| formula | symmetry | system | theory | remark | binding energy to the dislocation (positive if they attract, Fermi level 0.14 eV above the valence band) [eV] | binding energy to the dislocation (positive if they attract, Fermi level 0.73 eV above the valence band) [eV] |
|---|---|---|---|---|---|---|
| silicon | #227 | La on an interstitial site at the Shockley partial with a 30° angle between Burgers vector and dislocation line, Burgers vector 1/6⟨112⟩, line along ⟨110⟩, glide plane (111), core structure: glide set, with its core atoms paired along the line, one defect per 15.4 Å of line | DFT-r2SCAN | this method missed its lab check | 3.59 | 3.21 |